Simulation summary

compound & system & theory & remark & O 1s core-level binding energy shift from the defect-free crystal [eV] \\
\hline
alpha-quartz SiO2 & Mg_Si–Li_i pair, charge -1, atom: O with 1 Si at 1.57 Å, 1 Li at 1.86 Å and 1 Mg at 1.95 Å, 1.9 Å from the defect & HSE06 ΔSCF on r2SCAN geometries & such values missed their lab check & -2.72 \\